With r2SCAN, we obtain for an O atom (bonded to 2 In and 1 Ga; 3.27 Å from the defect) (the higher in coupling of 2 such) at an O vacancy holding one H (charge -1; as H on metal; the missing O was bonded to 1 In and 2 Ga; nearest metals In at 1.7 Å, Ga at 1.9 Å, Ga at 2.4 Å, In at 3.2 Å and Ga at 3.4 Å) in amorphous indium gallium oxide with an atomic In:Ga ratio of 2:1 (remark: such values missed their lab check; a learned potential made the glass; it may ionize in a larger cell; metals trap two of the electrons, and in HSE06 such forms are almost never as stable as charge +1) a ¹⁷O C_Q of 5.26 MHz and a η (EFG) of 0.08.

Calculations on an O atom (bonded to 1 In and 2 Ga at 1.84 to 2.25 Å) in amorphous indium gallium oxide with an atomic In:Ga ratio of 1:5 (quenched structure 5, no defects) with HSE06 on r²SCAN geometries (remark: such values missed their lab check; a learned potential made the glass) yield a ¹⁷O C_Q of 5.93 MHz.

Calculations on an O atom (bonded to 2 Ga and 1 Zn; 2.80 Å from the defect) at interstitial H (charge -1; as H on metal; nearest metals Zn at 1.6 Å, Zn at 1.6 Å, Ga at 2.7 Å, Ga at 3.0 Å and Ga at 3.4 Å) in amorphous gallium zinc oxide with an atomic Ga:Zn ratio of 1:1 with r2SCAN (remark: such values missed their lab check; a learned potential made the glass; usually not the lowest form at this charge; includes a lasting rearrangement of the glass) yield a ¹⁷O C_Q of 6.14 MHz and a η (EFG) of 0.48.

With HSE06 on r²SCAN geometries, we obtain for an O atom (bonded to 4 In at 2.10 to 2.28 Å) in amorphous indium zinc oxide with an atomic In:Zn ratio of 2:1 (quenched structure 6, no defects) (remark: such values missed their lab check; a learned potential made the glass) a ¹⁷O C_Q of -1.18 MHz.

With HSE06 on r²SCAN geometries, we obtain for an O atom (neighbours Ga at 1.93 Å (which has 5 O), Zn at 2.02 Å (5 O), Ga at 2.05 Å (5 O), In at 2.20 Å (5 O); 2.44 Å from the defect) at interstitial H (charge -1; as H on metal; nearest metals Zn at 1.8 Å, Ga at 1.8 Å, Zn at 2.2 Å, Zn at 2.5 Å and Zn at 2.7 Å) in In-Ga-Zn oxide (amorphous, 1:1:4 metal atomic ratio) (remark: such values missed their lab check; a learned potential made the glass; usually not the lowest form at this charge) a ¹⁷O C_Q of 3.04 MHz and a η (EFG) of 0.34.

Calculations on an O atom (bonded to 3 Ga at 1.84 to 1.95 Å) in amorphous gallium zinc oxide with an atomic Ga:Zn ratio of 5:1 (quenched structure 3, no defects) with r2SCAN (remark: such values missed their lab check; a learned potential made the glass) yield a ¹⁷O C_Q of 6.13 MHz and a η (EFG) of 0.12.

Calculations on an O atom (bonded to 2 In and 1 Ga; 2.53 Å from the defect) at an O vacancy holding one H (charge +1; as H on metal; the missing O was bonded to 2 In and 1 Ga; nearest metals Ga at 1.8 Å, In at 2.1 Å, In at 2.6 Å, In at 3.2 Å and In at 3.7 Å) in In-Ga-Zn oxide (amorphous, 3:1:1 metal atomic ratio) with r2SCAN (remark: such values missed their lab check; a learned potential made the glass) yield a ¹⁷O C_Q of 4.42 MHz and a η (EFG) of 0.23.

Calculations on an O atom (bonded to 2 In and 2 Zn; 3.37 Å from the defect) at an O vacancy (charge +2; the missing O was bonded to 1 In and 3 Zn; nearest metals Zn at 2.1 Å, Zn at 2.1 Å, In at 2.5 Å, Zn at 2.8 Å and In at 3.3 Å) in amorphous indium zinc oxide with an atomic In:Zn ratio of 1:3 with HSE06 on r²SCAN geometries (remark: such values missed their lab check; a learned potential made the glass) yield a ¹⁷O C_Q of 3.92 MHz.

Calculations on an O atom (bonded to 1 In, 1 Ga and 2 Zn; 3.51 Å from the defect) at an O vacancy (charge 0; the missing O was bonded to 1 Ga and 3 Zn; nearest metals Ga at 1.4 Å, Zn at 1.7 Å, Zn at 1.8 Å, Zn at 2.5 Å and Zn at 3.5 Å) in amorphous In-Ga-Zn oxide (In:Ga:Zn = 1:3:6) with r2SCAN (remark: such values missed their lab check; a learned potential made the glass) yield a ¹⁷O C_Q of 3.57 MHz and a η (EFG) of 0.48.

With HSE06 on r²SCAN geometries, we obtain for an O atom (bonded to 1 In, 2 Ga and 1 Zn; to 1 In, 1 Ga and 1 Zn without the defect; 3.33 Å from the defect) at interstitial H (charge +1; as a hydroxyl; nearest metals Ga at 2.6 Å, In at 2.7 Å, In at 2.7 Å, Zn at 3.2 Å and Ga at 3.2 Å) in In-Ga-Zn oxide (amorphous, 2:3:1 metal atomic ratio) (remark: such values missed their lab check; a learned potential made the glass; includes a lasting rearrangement of the glass) a ¹⁷O C_Q of 3.46 MHz.

Calculations on an O atom (bonded to 1 In, 1 Ga and 1 Zn at 1.93 to 2.10 Å) in amorphous In-Ga-Zn oxide (In:Ga:Zn = 2:1:2) (defect-free, quenched sample 7) with HSE06 on r²SCAN geometries (remark: such values missed their lab check; a learned potential made the glass) yield a ¹⁷O C_Q of 3.24 MHz.

With r2SCAN, we obtain for an O atom (bonded to 3 In and 1 Ga; 2.88 Å from the defect) at an O vacancy with one H 3.2 Å away (charge -1; as H on metal; the missing O was bonded to 3 In and 1 Ga; the metals nearest to the vacant site are Ga at 1.7 Å, In at 1.8 Å, In at 2.5 Å, Ga at 3.6 Å and Ga at 3.7 Å) in amorphous indium gallium oxide with an atomic In:Ga ratio of 1:1 (remark: such values missed their lab check; a learned potential made the glass; metals trap two of the electrons, and in HSE06 such forms are almost never as stable as charge +1) a ¹⁷O C_Q of 2.75 MHz and a η (EFG) of 0.88.

With HSE06 on r²SCAN geometries, we obtain for an O atom (bonded to 3 Ga at 1.84 to 1.87 Å) in Ga₂O₃ (amorphous) (quenched structure 6, no defects) (remark: such values missed their lab check; a learned potential made the glass) a ¹⁷O C_Q of 5.14 MHz.

Calculations on an O atom (bonded to 1 In, 1 Ga and 1 Zn at 1.81 to 2.19 Å) in In-Ga-Zn oxide (amorphous, 1:2:1 metal atomic ratio) (quenched structure 7, no defects) with HSE06 on r²SCAN geometries (remark: such values missed their lab check; a learned potential made the glass) yield a ¹⁷O C_Q of 5.40 MHz.

Calculations on an O atom (bonded to 2 In and 1 Ga; 3.99 Å from the defect) at interstitial H (charge -1; as a hydroxyl; nearest metals Ga at 2.3 Å, Zn at 2.6 Å, In at 2.7 Å, Ga at 2.8 Å and In at 2.8 Å) in amorphous In-Ga-Zn oxide (In:Ga:Zn = 3:1:2) with HSE06 on r²SCAN geometries (remark: such values missed their lab check; a learned potential made the glass; it may ionize in a larger cell; metals trap two of the electrons, and in HSE06 such forms are almost never as stable as charge +1) yield a ¹⁷O C_Q of 4.28 MHz.

Calculations on an O atom (bonded to 3 In; 3.97 Å from the defect) at interstitial H (charge -1; as H on metal; nearest metals In at 1.9 Å, In at 2.2 Å, In at 2.7 Å, In at 2.8 Å and Ga at 2.9 Å) in In-Ga-Zn oxide (amorphous, 3:2:1 metal atomic ratio) with HSE06 on r²SCAN geometries (remark: such values missed their lab check; a learned potential made the glass; usually not the lowest form at this charge) yield a ¹⁷O C_Q of 4.67 MHz.

Calculations on an O atom (bonded to 3 In; 2.76 Å from the defect) at an O vacancy (charge +2; the missing O was bonded to 4 In; nearest metals In at 2.2 Å, In at 2.4 Å, In at 2.5 Å, In at 2.7 Å and In at 3.6 Å) in amorphous In-Ga-Zn oxide (In:Ga:Zn = 4:1:1) with LAK on r²SCAN geometries (remark: such values missed their lab check; a learned potential made the glass) yield a ¹⁷O C_Q of 3.62 MHz.

With HSE06 on r²SCAN geometries, we obtain for an O atom (bonded to 1 Ga and 2 Zn; 2.67 Å from the defect) at an O vacancy with one H 2.7 Å away (charge -1; as H on metal; the missing O was bonded to 1 Ga and 2 Zn; the metals nearest to the vacant site are Ga at 1.4 Å, Zn at 1.8 Å, Ga at 2.9 Å, Zn at 3.4 Å and Ga at 3.7 Å) in amorphous InGaZnO₄ with a low mass density of 5.53 g cm⁻³ (remark: such values missed their lab check; a learned potential made the glass; metals trap two of the electrons, and in HSE06 such forms are almost never as stable as charge +1) a ¹⁷O C_Q of 4.04 MHz.

With HSE06 on r²SCAN geometries, we obtain for an O atom (bonded to 1 In and 2 Ga at 1.82 to 2.22 Å) in In-Ga-Zn oxide (amorphous, 1:4:1 metal atomic ratio) (quenched structure 7, no defects) (remark: such values missed their lab check; a learned potential made the glass; the sign means little, as η is near 1) a ¹⁷O C_Q of 4.71 MHz.

With r2SCAN, we obtain for an O atom (bonded to 1 In and 3 Zn at 1.99 to 2.24 Å) in amorphous indium zinc oxide with an atomic In:Zn ratio of 1:2 (quenched structure 6, no defects) (remark: such values missed their lab check; a learned potential made the glass) a ¹⁷O C_Q of 2.28 MHz and a η (EFG) of 0.27.

Calculations on an O atom (bonded to 1 Ga and 3 Zn; 3.88 Å from the defect) at two interstitial H from a split H2 (charge 0; as one H on metal and a hydroxyl; the metals nearest to either H are Zn at 1.7 Å, Zn at 1.8 Å, Zn at 2.2 Å, In at 2.6 Å and In at 2.8 Å) in In-Ga-Zn oxide (amorphous, 2:1:3 metal atomic ratio) with LAK on r²SCAN geometries (remark: such values missed their lab check; a learned potential made the glass) yield a ¹⁷O C_Q of -1.39 MHz.

Calculations on an O atom (bonded to 1 Ga and 2 Zn; 2.88 Å from the defect) at an O vacancy holding two H (charge 0; as two H on metals; the missing O was bonded to 4 Zn; nearest metals Zn at 1.6 Å, Zn at 2.1 Å, Zn at 2.1 Å, Zn at 2.7 Å and Zn at 3.5 Å) in amorphous gallium zinc oxide with an atomic Ga:Zn ratio of 1:5 with LAK on r²SCAN geometries (remark: such values missed their lab check; a learned potential made the glass; includes a lasting rearrangement of the glass) yield a ¹⁷O C_Q of 4.50 MHz.

Calculations on an O atom (bonded to 3 Ga; 1.78 Å from the defect) at an O vacancy (charge +2; the missing O was bonded to 3 Ga; nearest metals Ga at 1.9 Å, Ga at 2.1 Å, Ga at 2.4 Å, Ga at 3.3 Å and Ga at 3.3 Å) in In-Ga-Zn oxide (amorphous, 1:3:2 metal atomic ratio) with HSE06 on r²SCAN geometries (remark: such values missed their lab check; a learned potential made the glass; includes a lasting rearrangement of the glass) yield a ¹⁷O C_Q of 6.17 MHz.

Calculations on an O atom (bonded to 3 Zn at 1.84 to 1.87 Å) in amorphous gallium zinc oxide with an atomic Ga:Zn ratio of 1:2 (quenched structure 3, no defects) with HSE06 on r²SCAN geometries (remark: such values missed their lab check; a learned potential made the glass) yield a ¹⁷O C_Q of 5.07 MHz.